Computed values

Task: estimate the SevenNet-0 (machine-learned potential) result for ordered Mg0.25Zn0.75Se0.5Te0.5 [P3m1].
Answer: bulk elastic modulus 45 GPa